Calculated properties

DFT (r2SCAN) run on VRh2Pt3 [Fddd] finished: μ_V = 1.15 Bohr magnetons, μ_Rh = -0.29 Bohr magnetons